Computed values

bare Cu(111) versus amorphous SiO2 with 4.1 OH per nm², initial uptake of trichloro(cyclopentadienyl)hafnium after the inhibitor (dimethylamino)trimethylsilane (100 Pa; a layer with a one-molecule gap in each cell wherever it stays), precursor at 10 Pa by transition-state theory on optB88-vdW//r²SCAN+rVV10 (no better than guessing on published processes) (remark: r2SCAN+rVV10 missed its lab check on sticking probabilities; first steps on ideal surfaces, not a film's selectivity; one patch of a glass that a learned potential made; the limits are for a further step that takes 1 s or no time; the slab has a lower form; this approach missed its lab check on selectivity; uptake on SiO2 may be too high) -> lower limit of log10 of the uptake rate on Cu(111) over that on SiO2 (150 °C) -5.3, lower limit of log10 of the uptake rate on Cu(111) over that on SiO2 (250 °C) -6.5, upper limit of log10 of the uptake rate on Cu(111) over that on SiO2 (150 °C) 3.6, upper limit of log10 of the uptake rate on Cu(111) over that on SiO2 (250 °C) 3.8